First-principles data

the wet-chemical step in which aqueous HF2⁻ breaks the Si-Cl bond on post-halogen-etch silicon (modeled as the cluster Si(SiH3)3-Cl) (3 extra explicit H2O, [etchant] = 1 M, associative pathway) was studied in PBE0-D3(BJ)/SMD//B3LYP-D4 (remark: this method missed its lab check), where its complexation free energy at 25 °C (reactant complex minus separated reactants) equals 28.3 kJ mol⁻¹, its Gibbs free energy of the first transition state (Si-F bond formation) relative to the separated reactants at 25 °C equals 32.2 kJ mol⁻¹, its Gibbs free energy change for forming the intermediate adduct from the separated reactants at 25 °C equals -1.0 kJ mol⁻¹ and its G(product complex) − G(separated reactants) at 25 °C equals -16.9 kJ mol⁻¹.
Within PBE0-D3(BJ)/SMD//B3LYP-D4, HCl-assisted aqueous H2O2 oxidation of Si-H in the Si(SiH3)2(OH)-H model cluster of silicon (3 extra explicit H2O, preassociated etchant at 1 mol/L, multistep oxidation) (remark: this method missed its lab check) is found to have a complexation free energy at 25 °C (reactant complex minus separated reactants) of 15.7 kJ mol⁻¹, a relative Gibbs energy of TS1 (Si-O bond forming and H transfer, 25 °C, separated reactants taken as zero) of 45.0 kJ mol⁻¹, a Gibbs free energy at 25 °C of adduct intermediate Int1 referenced to the infinitely separated reactants of 47.2 kJ mol⁻¹, a relative free energy of the second transition structure (H transfer) at 25 °C, with the sum of the isolated reactants set to zero of 50.8 kJ mol⁻¹, a G_rel of intermediate 2 (adduct, 25 °C, reference: reactants at infinite separation) of 46.0 kJ mol⁻¹ and a Gibbs energy of the third transition state relative to the separated reactants (H-O forms, Si-H breaks, O-O breaks and 3 H transfers, 25 °C) of 96.0 kJ/mol.
Within ωB97M-V/SMD//B3LYP-D4, the aqueous cleavage of the Hf-O bond of Hf(OH)3-OHf(OH)3 (a cluster model of HfO2) by HF (1 further explicit water, etchant at 1 mol/L, a path on which the metal first binds the new group) (remark: this method missed its lab check; includes the metal's uptake of water; the metal may hold too few waters; forms with a further bridge, which can be much lower, were left out) is found to have a complexation free energy at 25 °C (reactant complex minus separated reactants) of -21.3 kJ mol⁻¹, a relative Gibbs energy of TS1 (Hf-F bond forming and H transfer, 25 °C, separated reactants taken as zero) of -11.0 kJ mol⁻¹, a ΔG of the first intermediate (bond unbroken, new non-aqua ligand on the metal) vs. separated reactants at 25 °C of -89.3 kJ mol⁻¹, a relative free energy of the second transition structure (H transfer) at 25 °C, with the sum of the isolated reactants set to zero of -40.4 kJ mol⁻¹, a free energy of intermediate 2, with the bond unbroken and a new non-aqua ligand on the metal centre, relative to the isolated reactants at 25 °C of -87.7 kJ mol⁻¹ and a Gibbs free energy change from the isolated reactants to transition state 3 (hafnium–oxygen bond scission) at 25 °C of -21.1 kJ mol⁻¹.
the aqueous cleavage of the Si-Ge bond of SiH2(GeH3)-GeH3 (a cluster model of SiGe) by water (4 further explicit waters, in pure water, direct path with no adduct) was studied in PBE0-D3(BJ)/SMD//B3LYP-D4 (remark: this method missed its lab check), where its complexation free energy at 25 °C (reactant complex minus separated reactants) equals 21.3 kJ mol⁻¹, its Gibbs free energy ΔG of transition state 1 (where Si–O forms, Si–Ge breaks and H is transferred) relative to the reactants at infinite separation at 25 °C equals 123.9 kJ mol⁻¹, its relative Gibbs energy ΔG of the intermediate (bond cleaved, incoming group bound to the central atom, 25 °C, separated reactants as zero) equals 94.5 kJ mol⁻¹, its G_rel of the 2nd TS (2 H transfers, T = 25 °C, zero at isolated reactants) equals 98.8 kJ mol⁻¹ and its G(product complex) − G(separated reactants) at 25 °C equals -14.0 kJ mol⁻¹.
the wet H3PO4 etch of the Si-O bond in Si(CH2CH2CF3)(CH3)2-OSiH3, a cluster representing a silylated oxide or low-k film (3 more waters included explicitly, 1 mol dm⁻³ etchant, proceeds directly with no adduct) was studied in ωB97M-V/SMD//B3LYP-D4 (remark: this method missed its lab check), where its complexation free energy at 25 °C (reactant complex minus separated reactants) equals 24.2 kJ mol⁻¹, its G(TS) − G(separated reactants) at 25 °C for forming Si-O, breaking Si-O and transferring 3 H equals 104.2 kJ mol⁻¹ and its G(product complex) − G(separated reactants) at 25 °C equals 19.4 kJ mol⁻¹.
the Br2-induced oxidation in water of the Zn–S linkage in a Zn(OH)(H2O)2–SH cluster representing ZnS (1 M etchant, +3 explicit H2O, multi-step oxidation) was studied in ωB97M-V/C-PCM//B3LYP-D4 (remark: this method missed its lab check; includes the metal's uptake of water; the metal may hold too few waters), where its complexation free energy at 25 °C (reactant complex minus separated reactants) equals -3.8 kJ mol⁻¹, its Gibbs free energy of the first transition state (S-Br bond formation) relative to the separated reactants at 25 °C equals -1.7 kJ mol⁻¹, its G(INT1) − G(separated reactants), intact bond, metal with no new group other than water, 25 °C equals -35.9 kJ mol⁻¹, its G(INT2) − G(separated reactants), bond intact, oxidant split, no new ligand other than H2O on the metal, 25 °C equals -151.0 kJ mol⁻¹, its Gibbs energy of the third intermediate relative to the separated reactants (with the bond whole and a new group other than water on the metal after the oxidant has split, 25 °C) equals -175.2 kJ/mol and its Gibbs free energy of the fourth transition state (Zn-S bond cleavage) relative to the separated reactants at 25 °C equals -128.7 kJ mol⁻¹.
H3PO4 etching of the In-O bond of the In(OH)2(H2O)-OZn(OH)(H2O)2 cluster (model of an In, Ga, Zn or Sn oxide, e.g. IGZO or ITO) in water (explicit solvation by 3 further H2O, 1 mol dm⁻³ etchant, mechanism in which the metal first coordinates the new ligand) was studied in ωB97M-V/C-PCM//B3LYP-D4 (remark: this method missed its lab check; includes the metal's uptake of water; the metal may hold too few waters; forms with a further bridge, which can be much lower, were left out), where its complexation free energy at 25 °C (reactant complex minus separated reactants) equals -73.3 kJ mol⁻¹, its Gibbs free energy of the first transition state (In-O bond formation) relative to the separated reactants at 25 °C equals -67.4 kJ mol⁻¹, its G_rel of the intermediate after coordination of a new non-water ligand to the metal and before bond cleavage (25 °C, reference: separated reactants) equals -94.6 kJ mol⁻¹, its ΔG(separated reactants → TS2) for In–O bond cleavage with transfer of hydrogen at 25 °C equals -61.4 kJ mol⁻¹ and its G(product complex) − G(separated reactants) at 25 °C equals -84.8 kJ mol⁻¹.
the reaction of the HF2⁻ anion with SiH2(OH)–SnH3 (model compound for SiGeSn) that cleaves the Si–Sn linkage in water (3 extra explicit H2O, [etchant] = 1 M, associative pathway) was studied in ωB97M-V/SMD//B3LYP-D4 (remark: this method missed its lab check), where its complexation free energy at 25 °C (reactant complex minus separated reactants) equals 20.8 kJ mol⁻¹, its Gibbs free energy at 25 °C of adduct intermediate Int1 referenced to the infinitely separated reactants equals 27.2 kJ mol⁻¹, its ΔG(IM2) relative to isolated reactants (bond cleaved, new group on central atom, T = 25 °C) equals -8.9 kJ mol⁻¹, its TS3 free energy relative to the reactants at infinite separation (Si-F bond-forming step with H transfer, T = 25 °C) equals 10.1 kJ mol⁻¹, its G_rel of intermediate 3 (bond cleaved, new substituent on the central atom, 25 °C, zero at isolated reactants) equals -8.0 kJ mol⁻¹ and its relative Gibbs energy of intermediate 4 with respect to the separated reactants, with the bond broken and a new group attached to the center, at 25 °C equals -21.5 kJ mol⁻¹.
the aqueous oxidation of the Si-Si bond of SiH-Si at a corner of a ten-atom cage cut from silicon and capped with H, as on a (111) face (a cluster model of silicon) by H2SO5 (3 more explicit waters, c(etchant) = 1 mol/L, etchant preassembled, oxidation in one step) was studied in r2SCAN-D4/SMD//B3LYP-D4 (remark: this method missed its lab check), where its complexation free energy at 25 °C (reactant complex minus separated reactants) equals 32.0 kJ mol⁻¹, its ΔG‡ relative to separated reactants for 2 Si-O bonds forming, Si-Si bond breaking, O-O bond breaking and 2 H transfers, 25 °C equals 96.0 kJ mol⁻¹ and its G(product complex) − G(separated reactants) at 25 °C equals -422.2 kJ mol⁻¹.
Within LC-ωPBE-D3(BJ)/SMD//B3LYP-D4, the wet-chemical oxidation of the Si-H bond of Si(OH)3-H by H2O2 with added HF in aqueous solution (3 extra explicit H2O, preassociated etchant at 1 mol/L, multistep oxidation) (remark: this method missed its lab check) is found to have a complexation free energy at 25 °C (reactant complex minus separated reactants) of 19.7 kJ mol⁻¹, a relative Gibbs energy of TS1 (Si-O bond forming and H transfer, 25 °C, separated reactants taken as zero) of 65.4 kJ mol⁻¹, a Gibbs free energy change for forming the intermediate adduct from the separated reactants at 25 °C of 64.7 kJ mol⁻¹, a ΔG(TS2) vs. separated reactants (O–H formation, Si–H and O–O scission, H transfer, 25 °C) of 133.8 kJ mol⁻¹ and a G(product complex) − G(separated reactants) at 25 °C of -459.7 kJ mol⁻¹.
Within r2SCAN-D4/SMD//B3LYP-D4, the aqueous cleavage of the Si-O bond of SiF3-OSi(OH)3 (a cluster model of SiO2) by water (6 further explicit waters, in pure water, associative path) (remark: this method missed its lab check) is found to have a complexation free energy at 25 °C (reactant complex minus separated reactants) of -0.6 kJ mol⁻¹, a Gibbs free energy of the first transition state (Si-O bond formation) relative to the separated reactants at 25 °C of 7.2 kJ mol⁻¹, a Gibbs free energy at 25 °C of adduct intermediate Int1 referenced to the infinitely separated reactants of -19.2 kJ mol⁻¹, a G_rel of intermediate 2 (adduct, 25 °C, reference: reactants at infinite separation) of -22.2 kJ mol⁻¹, a ΔG(separated reactants → H-transfer TS3) at 25 °C of 7.0 kJ mol⁻¹ and a free energy of adduct intermediate IM3 with respect to the isolated reactants at 25 °C of 7.4 kJ mol⁻¹.
Within LC-ωPBE-D3(BJ)/SMD//B3LYP-D4, the In(OH)F(H2O)-NHIn(OH)2(H2O) + H2O2(aq) In-N bond-cleavage step without O-O scission, on a cluster model of InN (explicit solvation by 3 further H2O, 1 mol dm⁻³ etchant, mechanism in which the metal first coordinates the new ligand) (remark: this method missed its lab check; includes the metal's uptake of water; the metal may hold too few waters; forms with a further bridge, which can be much lower, were left out) is found to have a complexation free energy at 25 °C (reactant complex minus separated reactants) of -27.8 kJ mol⁻¹, a Gibbs free energy of the first transition state (In-O bond formation) relative to the separated reactants at 25 °C of -15.0 kJ mol⁻¹, a G_rel of the intermediate after coordination of a new non-water ligand to the metal and before bond cleavage (25 °C, reference: separated reactants) of -30.3 kJ mol⁻¹, a ΔG(separated reactants → TS2) for In–N bond cleavage with transfer of hydrogen at 25 °C of 38.1 kJ mol⁻¹ and a G(product complex) − G(separated reactants) at 25 °C of -20.4 kJ mol⁻¹.